First-principles data

crystal; case; method; remark; substrate work function before coating [eV]
clean iridium (111) surface; ordered monolayer of the carboxylic acid C11H5F17O2 (R-COOH → RCOO* + ½ H2, R = 1H,1H,2H,2H-perfluorodecyl), 2.62 molecules/nm², 1 per cell; optB88-vdW on rev-vdW-DF2 geometries; "not checked against measurements; noisy by about 0.05 eV"; 5.78
bare Al(111); ordered monolayer of the phosphonic acid C11H25O4P (R-PO(OH)2 → RPO3H* + ½ H2, R = 11-hydroxyundecyl), 4.84 molecules per nm², 1 per cell; r²SCAN+rVV10 on rev-vdW-DF2 geometries; not checked against measurements; 4.21
clean gold (111) surface; ordered monolayer of the alcohol C18H38O (R-OH → RO* + ½ H2, R = octadecyl), 5.49 molecules/nm², 2 per cell; optB88-vdW on rev-vdW-DF2 geometries; "not checked against measurements; noisy by about 0.05 eV; without the herringbone reconstruction"; 5.49
bare Ta(110); ordered monolayer of the carboxylic acid C13H23F3O2 (R-COOH → RCOO* + ½ H2, R = 12,12,12-trifluorododecyl), 3.26 molecules per nm², 1 per cell; BEEF-vdW on rev-vdW-DF2 geometries; not checked against measurements; 5.00